{"compound": "antipolar Pbca ZrO2 co-doped with 6.25% Y and 3.12% Ge on the cation sublattice and charge-compensated by 1.56% vacancies on the O sublattice", "system": "0 GPa, Zr29Y2GeO63 quasirandom supercell, single configuration", "method": "r2SCAN", "remark": "not checked against measurements", "E − E_Pca2_1 [meV per formula unit]": -2.8}
{"compound": "antipolar orthorhombic (Pbca) ZrO2 with Y on 12.5% of the cation sites, Ti on 6.25% of the cation sites and compensating vacancies on 3.12% of the O sites", "system": "stress-free, one quasi-random Zr26Y4Ti2O62 cell", "method": "r2SCAN", "remark": "not checked against measurements; the polar phase is strongly distorted", "E − E_Pca2_1 [meV per formula unit]": -2.5}